AsTaF8 in Cmmm, #65, at 0.5 GPa
functional: HSE06@PBE
calculated minimum direct band gap: 4.525 eV